Calculated properties

At the r2SCAN+rVV10 level, the reaction Si-H* + MoCp2H2 → Si-MoH2(C5H5)* + CpH (MoCp2H2 = bis(cyclopentadienyl)dihydridomolybdenum) on Si(100)-(2×1), with one H on each dimer atom (1.18 nm² cell) (remark: this method missed its lab check on barriers; a higher saddle may lie on the way; a lower path may exist) shows an activation barrier (from the adsorbed state) of 1.50 eV and a transition-state energy (relative to the separated reactants) of 1.01 eV.